Ga6SeS5, atomically thin sheet | LDA | energy of mixing from GaSe and GaS as such sheets: 1.962 meV/atom